Calculated properties

orthorhombic NiSi (space group Pnma, no. 62), random distribution of Mg on the Si sublattice, defect-to-lattice-site ratio 6.2:100, corresponding to 12% of the silicon positions by r²SCAN on PBEsol geometries (remark: a cell changed shape, which a film might not allow) => rough share of the projected density of states at the Fermi level (on Ni) 84 %, rough share of the projected density of states at the Fermi level (on Si) 15 %, rough share of the projected density of states at the Fermi level (on Mg) 1 %
Ge interstitial near the interface between HfO2/SiO2 and Si0.75Ge0.25(001) strained to Si, 1.4 Å into the amorphous SiO2 from interface 4, the lower (001) face of Si0.75Ge0.25 against SiO2, bonded to 3 O at charge +2, bonded to 1 H + 1 O + 2 Si at charge 0 by r²SCAN (remark: one site in one model; shallow levels aren't counted; the defect moves or rebonds away from this site) => stable charge across the gap of Si0.75Ge0.25 0.00 e
subsurface N interstitial in Si-terminated RhSi(011) with the MnP structure, cell axes ordered b < a < c, 10.1 atoms/nm² of N (8 per cell), weakest-bound adatom at its most stable site no deeper than 2.15 Å, remaining adatoms on the surface by rev-vdW-DF2 (remark: a whole plane shifted sideways, so it may depend on the slab's size; in this small cell a structure with slid planes lies lower) => height of N above the clean surface's top atoms -0.45 Å, distance from N to the nearest Si 1.74 Å, distance from N to the nearest Rh 2.06 Å, distance from N to the nearest other N of the layer 2.75 Å, Bader charge of N -1.65 e
hexagonal SiC (4H, P6₃mc) with 1.3×10²¹ Be atoms/cm³ occupying 2.78% of the Si positions, periodically repeated neutral dopants, h site coordinated by 4 C, r2SCAN lattice constants of the pristine host, site symmetry 3m, no SOC by HSE06 on r²SCAN geometries (remark: not checked against measurements; another form is close in energy, and other methods may prefer it; its carriers are neither clearly free nor bound) => shift of the conduction band edge on doping (aligned at the host's cores) 0.131 eV, spectral weight kept by the conduction band edge 99 %, share of the conduction band edge on Be 0.2 %
rhombohedral Pb2ZrTiO6 (space group R3m, no. 160), vanadium atom occupying a titanium lattice site by HSE (remark: this charge state isn't settled) => distance from the V atom to its nearest neighbour, O (charge -3) 1.95 Å, displacement of the V atom from the lattice site (charge -3) 0.11 Å
ferroelectric LiTaO3 (space group R3c), Pd on Li's site by r²SCAN with HSE06 band edges (remark: less sure for a partly filled d or f shell; a charge may not be stable; the host's gap is unsure) => transition level above valence band (0/-1) 3.65 eV, transition level below conduction band (0/-1) 1.78 eV
rutile GeO2 (space group P4_2/mnm, no. 136), molybdenum atom occupying a germanium lattice site, N↑ − N↓ equivalent to 0 μB at q = +2 and 1 μB at q = +1 by DD-r²SCAN => transition level above valence band (+2/+1) 1.12 eV, transition level below conduction band (+2/+1) 3.88 eV
uncoated MgO(100) substrate, ordered monolayer of the thiol C10H5F17S (R-SH → RS* + H*, R = 1H,1H,2H,2H-perfluorodecyl, H* on a surface anion), grafting density 3.79 molecules/nm², 2 per simulation cell by optB88-vdW on rev-vdW-DF2 geometries (remark: not checked against measurements; protons moved, so the layer isn't quite the equation's product) => reaction energy per molecule (from the uncoated surface and the gas, negative if favourable) -1.80 eV
wurtzite AlN (space group P63mc), Zr on Al's site next to a vacancy of N, charge -1, spin 1/2, about Cs symmetry, nucleus: Al with 4 N at 1.87 to 1.90 Å, 5.3 Å from the atom with the most spin, mean of 2 alike by PBEsol on HSE06 geometries (remark: the sign means little, as η is near 1) => quadrupole coupling eQVzz/h of ²⁷Al 2.03 MHz
a shorted capacitor of tetragonal (P4mm) BaTiO3 (001) on SrO-ended SrRuO3(001) and under TiN(001), 17 cation planes thick, ending in TiO2, cubic perovskite SrRuO3 and rock-salt TiN strained to fit the film, abrupt single-domain model, polarized away from the top interface, planes counted from the interface that the polarization points away from by r²SCAN+rVV10 (remark: not checked against measurements; the top electrode is strained by up to 6.1%) => density of states at the Fermi level in cation plane 1 0.19 per eV per cation, density of states at the Fermi level in cation plane 2 0.0021 per eV per cation, density of states at the Fermi level in cation plane 3 0.012 per eV per cation, density of states at the Fermi level in cation plane 4 0.00016 per eV per cation, density of states at the Fermi level in cation plane 5 0.0019 per eV per cation, density of states at the Fermi level in cation plane 6 2.3e-05 per eV per cation
Ga-doped polar orthorhombic Hf0.25Zr0.75O2 (Pca2₁) with Ga on 6.25% of cation sites and charge-compensating vacancies on 1.56% of O sites, unstressed, one Zr23Hf7Ga2O63 SQS, +P to −P along the lowest unconstrained path located, 32 f.u. switched by r²SCAN (remark: not checked against measurements) => switching barrier 25.1 meV per formula unit
aqueous cleavage of the Si-Si bond of SiF3-SiH2BH3⁻ (a cluster model of boron-doped silicon) by F⁻, with 3 extra explicit water molecules and 1 M etchant, via an associative route by LC-ωPBE-D3(BJ)/SMD//B3LYP-D4 (remark: this method missed its lab check; continuum solvation is poor at so high a charge; a lower path may exist) => Gibbs energy barrier at 25 °C (largest rise from the reactants or any minimum reached first) 139.1 kJ/mol, log10 of the Eyring rate per bond in s⁻¹ (25 °C, 1 mol/L of etchant) -11.6
reaction HF + Si(OH)3(SiH(SiH3)2) → SiF(OH)3 + SiH2(SiH3)2 in aqueous solution, solutes in molecular (undissociated) form, 1 M in pure water, implicit solvation only by DLPNO-CCSD(T)/CBS//B3LYP-D4 plus ωB97M-V/SMD solvation (remark: checked against only a few measurements; the continuum hydrates HF too weakly) => Gibbs energy of reaction at 25 °C -152.5 kJ/mol
decomposition of SiH3N(CH3)2* to N(CH3)2* + SiH3* on t-WSi2(112) with Si termination and a precoverage of 9.6 CO/nm², lateral cell area: 1.24 nm² by RPBE//rev-vdW-DF2 (remark: the layer has a lower arrangement that the search missed; the surface itself rearranges; counts from the reactant's rearranged layer; the top may be too high, as its layer is in a higher form than the reactant's; the search may have missed a lower arrangement of the layer; may include a further rebuilding of the surface; the layer is metastable) => energy of the transition state relative to the gas-phase reactant 1.91 eV
aqueous cleavage of the Ge-Ge bond of GeH2-Ge on an edge of a ten-atom cage cut from germanium and capped with H, as on a (100) face (a cluster model of germanium) by water, 3 additional explicit water molecules, pure water, direct pathway without an adduct by ωB97M-V/SMD//B3LYP-D4 (remark: this method missed its lab check; rough, as its top isn't a saddle; ωB97M-V's barriers for Ge and SiGe are far above those from measured etch rates) => Gibbs energy barrier at 25 °C (largest rise from the reactants or any minimum reached first) 164.6 kJ/mol, log10 of the Eyring rate per bond in s⁻¹ (25 °C, in pure water) -16.0
amorphous In-Ga-Zn oxide (In:Ga:Zn = 4:1:1), O atom (bonded to 1 In and 1 Ga; to 2 In and 1 Ga without the defect; 3.92 Å from the defect) at interstitial H (charge -1; as a hydroxyl; nearest metals In at 2.6 Å, In at 2.7 Å, In at 2.7 Å, In at 3.0 Å and In at 3.1 Å) by r²SCAN (remark: not checked against measurements; a learned potential made the glass; it may ionize in a larger cell; metals trap two of the electrons, and in HSE06 such forms are almost never as stable as charge +1; without the cell's charged background, about 0.2 eV higher per unit of positive charge; with the core hole its sign may differ) => initial-state O 1s binding-energy shift (relative to its element's mean in the defect-free film) -0.89 eV, initial-state O 1s binding-energy shift (relative to the same atom without the defect) -0.45 eV